{"formula": "a-InGaZnO4", "case": "O vacancy (charge +1; the missing O was bonded to 2 In and 1 Ga; nearest metals Ga at 1.9 Å, In at 2.1 Å, In at 3.0 Å, Ga at 3.7 Å and Ga at 3.7 Å)", "xc": "hybrid DFT (HSE06)", "remark": "not checked against measurements; a learned potential made the glass; it may ionize in a larger cell", "relative energy referenced to the average of the two adjacent charge states (if positive, not stable at any Fermi level) [eV]": 0.30}